First-principles data

- TiTaSbO6 in P-1, gap: HSE06, wavelength: 266, period: 100, width: 30, height: 292: Meep, on r2SCAN with the gap of HSE06 wire-grid polarizer extinction ratio at 266 nm 21.4 dB, pass-axis transmittance of the wire grid at 266 nm 46 %